DFT results

Crystal & Space group & System & measured & Method & Remark & Result \\
\hline
B$_2$AsN & P$\bar{4}$m2 & - & - & PBEsol+D3(BJ) & - & theoretical E$_{gap}$ 0.0 eV \\
YTaAs & I4/mmm & biaxially strained by +0.75% in the (001) plane & - & LDA & - & density of electronic states g(E) within roughly 0.2 eV on either side of the Fermi level 0.658 states/eV per atom \\
FeRhCu4 & Amm2 & - & - & vdW-DF-C09 & - & theoretical E$_{gap}$ 0.0 eV \\
NbWGe$_2$Si$_2$ & Cmmm & - & - & r²SCAN & - & λ$_{ep}$ 0.236; mean free path of electrons at 300 K 13.13 nm \\
SrCd$_2$As$_2$O$_8$ & R$\bar{3}$ & - & - & r²SCAN & - & formation energy -1.8 eV atom⁻¹ \\
AuLi$_4$ & I4/mmm & - & - & LDA & - & density of electronic states g(E) within roughly 0.2 eV on either side of the Fermi level 0.369 states/eV per atom \\
CaYB$_4$ & P6/mmm & - & - & r²SCAN & - & formation energy -0.4 eV atom⁻¹ \\
HfGaSi & Imma & - & - & HSE06 & - & theoretical E$_{gap}$ 0.0 eV \\
Ni3Sn-type lanthanum trialuminide & P6$_3$/mmc & - & - & r²SCAN & doubtful & density of electronic states g(E) within roughly 0.2 eV on either side of the Fermi level 0.290 states/eV per atom \\
wurtzite carborundum & - & - & SiC (cubic, F-43m): smallest direct gap 6.0 eV (300 K) & WC & - & theoretical E$_g$ (direct) 3.841 eV \\
CdZnTe$_2$ & P$\bar{4}$m2 & - & - & WC & doubtful: it includes the strain energy of another functional's geometry & formation energy -0.4 eV atom⁻¹ \\
potassium hexafluoroplatinate & Fm$\bar{3}$m & - & - & r²SCAN & - & theoretical E$_{gap}$ 3.1 eV \\